Computed values

Compound & Symmetry & Case & Method & Magnetic moment [μB/atom] \\
\hline
NaScMn4As4 & C2/m & -1% biaxial strain in the (010) plane & GGA-PBEsol & 0.71 \\
Mn$_{6}$O$_{11}$F & Amm2, no. 38 & - & PBE+U & 1.06 \\